DFT results

PBEsol predicts that Ta3Co4Ge2Si2 (Immm) has a lowest optical-branch frequency at the BZ center (negative for an imaginary mode) of 83.45 cm⁻¹.

PBEsol predicts that In3AlSbP2As (Ima2) (+1% biaxial strain in the (001) plane) has a volume per atom of 27.1 A^3/atom.

PBEsol gives Sn2SO5 (P-42_1c, no. 114) a lowest optical-branch frequency at the BZ center (negative for an imaginary mode) of 21.86 cm⁻¹.

r2SCAN predicts that Co2WAl3 (P-4m2) has a C33 of 223.6 GPa, a C44 of 29.28 GPa, a ν (Hill average) of 0.359, a polycrystalline longitudinal elastic wave velocity vl of 5.520 km/s, a S-wave velocity of the polycrystalline material of 2.588 km/s and a Debye temperature from elastic constants of 352.0 K.

SCAN gives MgLaNi2Bi2 (P-3m1, no. 164) a ΔHf of -0.44 eV atom⁻¹.

r2SCAN predicts that TiPd2 (I4/mmm) has a lattice constant a of 3.248 Å, a c-axis length of 8.690 Å, a mass per unit volume of 9.442 g/cm³, a ⟨dNN⟩ of 2.672 Å, a min. Ti–1NN distance of 2.672 Å and a d_max from Ti to its first coordination shell of 3.248 Å. In the lab, it shows a = 3.24, c = 8.48 Å (MoSi2 type).

HSE06 gives HfPd (P4/nmm, no. 129) ((110) plane strained biaxially by -3%) a DOS within ~0.2 eV of EF of 0.523 states/eV per atom, an average electron speed at the Fermi level of 3.522 10⁵ m/s, a strain-induced change in total energy of 30.04 meV per atom and an avg. in-plane stress (+ = tension) of -9.594 GPa.

PBEsol predicts that Ta2W2Ir (I4/mmm, no. 139) has an incompressibility of 286 GPa.

WC gives Rh4Co2In2BC (I4/mmm, no. 139) (remark: doubtful: it includes the strain energy of another functional's geometry) a ΔHf of -0.20 eV atom⁻¹.

N12 predicts that dimorphite (As4S3) (at a pressure of 2 GPa) has a me* of 0.88 m_e.

PET-OMat-S (machine-learned potential) gives ZrTiVN3 (P3m1, no. 156) a GH of 127.3 GPa, a Hill-averaged Young's modulus of 325.5 GPa, a C11 of 385.8 GPa, a C12 of 139.1 GPa, a C13 of 193.0 GPa and a C33 of 390.3 GPa.

LDA gives SrMnCl4 (P2/m, no. 10) a magnetic moment per atom of 0.83 μ_B/atom.

r2SCAN predicts that LiZn2GaO4 (I-42m, no. 121) has a volume per atom of 11.3 A^3/atom.

HSE06 gives RbBrCl2 (R-3m) (+1% biaxial strain in the (0001) plane) a calculated bandgap energy of 3.78 eV.

MACE-MPA-0 (machine-learned potential) predicts that Ti2Pd7 (C2/m) has a ΔHf of -0.34 eV atom⁻¹.

PBEsol gives ordered Si0.5Ge0.5O2 (P2_1/c, no. 14) (lattice fixed to that of TiGeO4) a calculated smallest direct gap of 1.169 eV.

r2SCAN gives Cs2SiF2Br2Cl2 (Fmmm, no. 69) a me* of 0.60 m_e.

r2SCAN gives ZnInGaSe3Te (P1, no. 1) (-2.4% uniaxial strain parallel to [100]) a volume per atom of 27.5 A^3/atom.

HSE06 predicts that VZrInAl (P4mm) has a ΔHf of -0.21 eV atom⁻¹.

r2SCAN predicts that Mn4NiGa5 (P4/mmm, no. 123) has a volume per atom of 13.2 A^3/atom.

PET-OMat-S (machine-learned potential) predicts that Pt2Cu3 (R-3m, no. 166) has a GH of 67.95 GPa, a Hill-averaged Young's modulus of 181.1 GPa, a C11 of 317.0 GPa, a C12 of 124.0 GPa, a C13 of 123.6 GPa and a C33 of 257.1 GPa.

r2SCAN gives Ga2SnGeO7 (Cm) a calculated bandgap energy of 2.64 eV.

SevenNet-l3i5 (machine-learned potential) gives CaRuPtSi2 (I-4m2) (remark: without LO-TO splitting) a highest phonon wavenumber at q = 0 (without LO–TO splitting) of 389 cm⁻¹.

HSE12s predicts that MnVSe3 (P2_1/m, no. 11) ((001) plane strained biaxially by +2.25%) has a max. atomic spin moment ms of 4.271 μB.